## Y₂CoGa₈ (P4/mmm)
r2SCAN meta-GGA results
density: 6.77 g/cm³
energy above competing phases: 21 meV/atom
cohesive energy: 3.72 eV/atom
states at Fermi level: 0.33 per eV per atom

## Ti₃Ta₂MoB₄ (Amm2)
r2SCAN meta-GGA results
density: 9.08 g/cm³
energy above competing phases: 53 meV/atom
cohesive energy: 6.72 eV/atom
states at Fermi level: 0.53 per eV per atom

## BaPb₃Te₄ (Cmmm)
r2SCAN+rVV10 results
density: 7.23 g/cm³
energy above competing phases: 29 meV/atom
cohesive energy: 3.56 eV/atom

## Co₃Si (P6₃/mmc), non-spin-polarized
r2SCAN meta-GGA results
density: 8.40 g/cm³
cohesive energy: 4.79 eV/atom
states at Fermi level: 0.964 per eV per atom

## Sr4Fe3O10 (I4/mmm)
r2SCAN+U results
density: 5.45 g/cm³
energy above competing phases: -2 meV/atom
states at Fermi level: 0.10 per eV per atom

## BaAu12 (I4/mmm)
r2SCAN meta-GGA results
density: 16.18 g/cm³
energy above competing phases: 14 meV/atom
cohesive energy: 3.50 eV/atom
states at Fermi level: 0.21 per eV per atom

## rock-salt ThC (Fm-3m), no spin
r2SCAN meta-GGA results
density: 10.51 g/cm³
cohesive energy: 7.19 eV/atom
states at Fermi level: 0.395 per eV per atom
experiment: ThC (Fm-3m): cohesive energy = 1435 kJ/mol (heats of formation); ThC (NaCl type, Fm-3m): density = 10.67 g/cm³ (X-ray density)

## ScHO (R-3m)
vdW-DF3-opt2 results
density: 3.43 g/cm³
energy above competing phases: 51 meV/atom

## ZrNb₂Te₆ (C2/m)
r2SCAN+rVV10 results
density: 6.85 g/cm³
energy above competing phases: 58 meV/atom
cohesive energy: 4.50 eV/atom
states at Fermi level: 0.27 per eV per atom

## YZn3Ga (I4mm)
r2SCAN+rVV10 results
density: 6.71 g/cm³
energy above competing phases: 10 meV/atom
cohesive energy: 2.95 eV/atom
states at Fermi level: 0.33 per eV per atom

## Co₂MnSn (Fm3̄m)
r2SCAN meta-GGA results
density: 9.19 g/cm³
energy above competing phases: -19 meV/atom
cohesive energy: 4.12 eV/atom
states at Fermi level: 0.38 per eV per atom

## PrIr₂Sb₂ (P4/nmm)
r2SCAN meta-GGA results
density: 11.84 g/cm³
energy above competing phases: 30 meV/atom
states at Fermi level: 0.53 per eV per atom

## Sc16Zr48B (I4/mmm), no spin
r2SCAN meta-GGA results
density: 5.61 g/cm³
cohesive energy: 5.24 eV/atom
states at Fermi level: 1.493 per eV per atom

## Gd₃CuO₆ (Ia3̄)
r2SCAN+rVV10 results
density: 7.42 g/cm³
energy above competing phases: 202 meV/atom
cohesive energy: 6.24 eV/atom

## Sr₂₄NbV₁₅O₆₄ (R3m)
r2SCAN meta-GGA results
density: 4.49 g/cm³
energy above competing phases: 5 meV/atom
cohesive energy: 6.02 eV/atom

## Ba₃ZnO₄ (R3̄c)
r2SCAN meta-GGA results
density: 6.02 g/cm³
energy above competing phases: 28 meV/atom
cohesive energy: 4.86 eV/atom